Calculated properties

## hexagonal La2O3 (space group P-3m1), Ge on La's site next to Y on La's site, charge 0, spin 1/2, about Cs symmetry, nucleus: La with 7 O at 2.37 to 2.83 Å, 3.87 Å from the atom with the most spin, mean of 2 alike
DD-PBE0 on HSE06 geometries results
remark: this charge is never the stable one; the isotropic part lacks core polarization
isotropic ¹³⁹La hyperfine coupling a: 7.92 MHz
axial ¹³⁹La hyperfine coupling b (A∥ = a + 2b): 1.17 MHz

## monoclinic HfO2 (space group P21/c), La on Hf's site next to Ta on Hf's site, charge -1, spin 1/2, about C1 symmetry, nucleus: La with 7 O at 2.25 to 2.45 Å, part of the defect, 3.35 Å from the atom with the most spin
PBEsol on HSE06 geometries results
remark: hardly checked against measurements for such a metal; the isotropic part lacks core polarization
isotropic ¹³⁹La hyperfine coupling a: -0.66 MHz
axial ¹³⁹La hyperfine coupling b (A∥ = a + 2b): 0.50 MHz

## monoclinic ZrO2, complex formed by a Si-on-Zr substitution and a La-on-Zr substitution, charge 0, spin 1/2, about C1 symmetry, nucleus: La with 8 O at 2.22 to 2.94 Å, part of the defect, 4.59 Å from the atom with the most spin
r2SCAN on HSE06 geometries results
remark: a lower, rearranged state exists; the isotropic part lacks core polarization
isotropic ¹³⁹La hyperfine coupling a: 26.8 MHz
axial ¹³⁹La hyperfine coupling b (A∥ = a + 2b): 10.6 MHz

## ordered Hf0.5Zr0.5O2 (space group Pc), complex formed by a La-on-Zr substitution and a La-on-Hf substitution, polar orthorhombic phase, Hf and Zr in alternate (001) planes, charge -1, spin 1/2, about C1 symmetry, nucleus: La with 8 O at 2.22 to 3.00 Å, part of the defect, 6.36 Å from the atom with the most spin
PBEsol on HSE06 geometries results
remark: this charge is never the stable one; the defect's images may have set the spin's place; the isotropic part lacks core polarization
isotropic ¹³⁹La hyperfine coupling a: -0.69 MHz
axial ¹³⁹La hyperfine coupling b (A∥ = a + 2b): 0.31 MHz